First-principles data

| compound | symmetry | method | E_form [eV/atom] |
|---|---|---|---|
| Ti3WO8 | Immm | HSE06 | -2.82 |